With HSE, we obtain for La3YO6 (P-3m1) a calculated bandgap of 5.0 eV.